DFT results

[scalar-relativistic Hartree-Fock] system of two uncharged Pd atoms in free space, lowest state found, referenced to the free atoms (remark: not checked against measurements): interaction energy (2.4 Å apart) = -0.031 eV
[scalar-relativistic CCSD(T)] an isolated pair of neutral V and Mn atoms, lowest electronic state found, relative to the separate atoms (remark: not checked against measurements): interaction energy (0.6 Å apart) = 528.5 eV, interaction energy (0.7 Å apart) = 276.1 eV, interaction energy (0.8 Å apart) = 151.0 eV, interaction energy (0.9 Å apart) = 85.16 eV, interaction energy (1 Å apart) = 47.72 eV, interaction energy (1.1 Å apart) = 25.38 eV
[scalar-relativistic LDA] single gas-phase pair of neutral Ge and As atoms, lowest state found, referenced to the free atoms (remark: not checked against measurements): interaction energy (2 Å apart) = -3.901 eV
[scalar-relativistic LDA] an isolated pair of neutral Se and Hg atoms, lowest electronic state found, relative to the separate atoms (remark: not checked against measurements): interaction energy (2.4 Å apart) = -1.096 eV
[scalar-relativistic CCSD(T)] single gas-phase pair of neutral Ni and Rb atoms, lowest state found, referenced to the free atoms (remark: not checked against measurements): interaction energy (1.4 Å apart) = 15.33 eV, interaction energy (1.5 Å apart) = 9.234 eV, interaction energy (1.6 Å apart) = 5.589 eV, interaction energy (2.2 Å apart) = -0.109 eV, interaction energy (2.4 Å apart) = -0.728 eV
[scalar-relativistic CCSD(T)] single gas-phase pair of neutral Cd and Xe atoms, lowest state found, referenced to the free atoms (remark: not checked against measurements): interaction energy (2.6 Å apart) = 1.379 eV, interaction energy (2.8 Å apart) = 0.796 eV, interaction energy (3 Å apart) = 0.452 eV, interaction energy (3.25 Å apart) = 0.211 eV, interaction energy (3.5 Å apart) = 0.087 eV, interaction energy (3.75 Å apart) = 0.026 eV
[scalar-relativistic LDA] an isolated pair of neutral B and Nb atoms, lowest electronic state found, relative to the separate atoms (remark: not checked against measurements): interaction energy (0.9 Å apart) = 54.41 eV, interaction energy (1 Å apart) = 31.54 eV, interaction energy (1.1 Å apart) = 17.64 eV, interaction energy (1.2 Å apart) = 9.084 eV, interaction energy (1.3 Å apart) = 3.354 eV, interaction energy (1.4 Å apart) = -0.142 eV
[scalar-relativistic CCSD(T)] single gas-phase pair of neutral Ne and Sb atoms, lowest state found, referenced to the free atoms (remark: not checked against measurements): interaction energy (1.8 Å apart) = 4.131 eV, interaction energy (2 Å apart) = 2.584 eV, interaction energy (2.2 Å apart) = 1.459 eV, interaction energy (2.4 Å apart) = 0.813 eV, interaction energy (2.6 Å apart) = 0.444 eV, interaction energy (2.8 Å apart) = 0.237 eV